Calculated properties

formula & space group & method & formation enthalpy [eV atom⁻¹] \\
\hline
SbOBr & Pnma & r²SCAN+rVV10 & -1.1 \\
BaTi$_3$Bi$_4$ intermetallic & Fmmm & r2SCAN meta-GGA & -0.5 \\
SrMg$_4$ intermetallic & I4/mmm & r2SCAN meta-GGA & 0.0 \\
BaSiC & P4/nmm & r²SCAN+rVV10 & 0.3 \\